Computed values

At the DFT-PBEsol level, CaPbHf2O6 in Pmm2, orthorhombic shows a one-third of the trace of the high-frequency dielectric tensor of 5.074 and a mean long-wavelength refractive index of 2.252.
According to DFT-PBE, Sb substituting for Te in PtSeTe in P3m1 (1 in 9) has a density of electronic states g(E) within roughly 0.4 eV on either side of the Fermi level of 0.282 states/eV per atom.
At the DFT-PBE level, a (110)-oriented surface of Pd in Fm-3m, cubic (9.7 Å thick film) shows a mean nearest-neighbour (NN) spacing of 2.728 Å, a slab thickness d between the centres of the outermost atoms of 8.202 Å and a minimum distance between any two atoms of 2.716 Å.
According to DFT-PBEsol, Al substituting for Si (6-fold site) in Ge3Si3N8 in Imm2 (1 in 6) has an a of 5.663 Å, a cell length b of 5.677 Å, a length of lattice vector c of 8.019 Å, a mean dopant–neighbour distance over the 6 closest atoms of 1.984 Å and a per-atom volume change ΔV/V0 of 1.116 %.
At the DFT (LDA) level, CsCl-type ScAg shows a density of electronic states g(E) within roughly 0.2 eV on either side of the Fermi level of 0.876 states/eV per atom and a mean carrier speed at the Fermi energy of 4.270 10⁵ m/s.
According to DFT-r2SCAN, a (110)-oriented surface of pyrite IrO2 (6.9 Å thick film) (remark: doubtful: it includes the strain energy of another functional's geometry) has a surface energy of 2.25 J m-2.
According to PET-OMAD-S (machine-learned potential), a neutral C interstitial in IrAl in P3m1 (under -3% of biaxial strain in the (0001) plane, 32-atom cell, Al-rich) has a formation energy E_f of 1.50 eV.
At the HSE06@PBE level, a (100)-oriented surface of HfO2 in P42/nmc, tetragonal (10.7 Å thick film) shows a calculated minimum direct band gap of 5.471 eV. When bulk HfO2 (phase not stated) is measured, the smallest direct gap is 5.9 eV.
At the HSE03 level, a nanosheet of Tl2O in R-3m, rhombohedral (2 layers thick) shows a valence band maximum below the vacuum level of 5.01 eV.
According to PBEsol+D3(BJ), a (100)-oriented surface of gamma′-Cu3Al (8.5 Å thick film) (remark: doubtful: it includes the strain energy of another functional's geometry) has a surface energy of 2.48 J m-2.
According to DFT-PBE, Pt2Ni in P-3m1 has a calculated bandgap energy of 0.00 eV.
At the DFT (LDA) level, a (100)-oriented surface of ordered Ga0.2Al0.8As in Imm2, orthorhombic (6.0 Å thick film) shows a valence band maximum below the vacuum level of 5.48 eV.
At the DFT-PBEsol level, a slab model of the (0001) surface of La (around 9 Å in thickness) shows an electron work function of 3.19 eV.
According to LAK, the neutral oxygen vacancy (VO) (site 5 of 5) in TaNbO5 in Pm, monoclinic (28-atom supercell, referenced to the pure elements) (remark: doubtful: it includes the strain energy of another functional's geometry) has a formation energy E_f of 6.06 eV.
At the DFT-PBEsol level, Si3GeAs4O2 in P1, triclinic shows an atomic volume of 20.0 A^3/atom.
According to MACE-MPA-0+D3(BJ) (machine-learned potential), CaHfO2Te in I4mm has a heat of formation of -2.75 eV per atom.